1. Sr<sub>4</sub>Hf<sub>3</sub>SnO<sub>12</sub>(100) (P-1), outermost layer 2 O, subsurface O and Sr<sub>2</sub>HfSn, from the bulk band edges: hybrid DFT (HSE06) ionization potential 7.24 eV
2. Bi3O2Se3 (I4/mmm), (101) surface, ending in Bi over O, Se and Bi: r²SCAN+rVV10 outer atoms move out from slab middle (Bi) -0.40 Å
3. Ba<sub>2</sub>RuO<sub>2</sub>Se<sub>2</sub>(001) (C2/m), outermost layer BaSe, subsurface O: DFT (r2SCAN) surface energy 0.32 J/m²
4. AgIn<sub>2</sub>PSe<sub>2</sub> (I-4m2), Se-site F (FSe), in the growth environment that most promotes this defect: r²SCAN+rVV10 with HSE06 band edges formation energy with Fermi level in mid gap 1.14 eV